- excess Si atom in non-crystalline Ti₄₇N₃₃O₂₀, geometry-optimized from the largest cavities, site average: DFT (r2SCAN) (remark: not checked against measurements; a learned potential made the glass) solution energy referenced to bulk Si 1.15 eV
- a-SiO₂, one H2O molecule, lowest-energy site in one cell, centered 2.82 Å from the nearest atom of the pristine glass, shortest contact H–O 2.39 Å: r²SCAN on r²SCAN+rVV10 geometries (remark: not checked against measurements; a learned potential made the glass) gas insertion energy E_ins (w.r.t. the free gas, negative for binding) -0.35 eV
- a-GeS₂, one He atom, lowest-energy site in one cell, centered 3.29 Å from the nearest atom of the pristine glass, shortest contact He–S 3.29 Å: r²SCAN on r²SCAN+rVV10 geometries (remark: not checked against measurements; a learned potential made the glass) gas insertion energy E_ins (w.r.t. the free gas, negative for binding) 0.01 eV
- Ta2N (P-31m), interstitial Mo: RPBE on r²SCAN geometries (remark: not checked against measurements; a lower, disordered structure isn't counted; it pushes an atom of N off its site) solution energy of Mo relative to bulk Mo 8.08 eV
- an extra Cu atom in amorphous TeO2, charge +1, Fermi level at mid-gap, mean over cells' lowest sites: PBEsol on r²SCAN geometries (remark: not checked against measurements; a learned potential made the glass) solution energy referenced to bulk Cu 0.40 eV, solution energy relative to a free Cu atom -3.67 eV
- Ru atom inserted into amorphous SiOCN containing 11% H, q = +1 e, Fermi level in mid-gap, arithmetic mean over the global-minimum sites of the cells: r²SCAN+rVV10 on r²SCAN geometries (remark: not checked against measurements; the glass is a bond-switching model) solution energy referenced to bulk Ru 4.12 eV, solution energy relative to a free Ru atom -2.55 eV
- an extra W atom in amorphous Pd78Cu6Si16, relaxed from the largest voids, mean over sites: PBEsol on r²SCAN geometries (remark: not checked against measurements; a learned potential made the glass) solution energy referenced to bulk W 0.88 eV, solution energy at the saddle point of the lowest-barrier hop, relative to bulk W 1.86 eV
- Ti2AlN (P63/mmc), Co on Al's site: DFT (r2SCAN) (remark: not checked against measurements) solution energy of Co relative to bulk Co and bulk Al 1.24 eV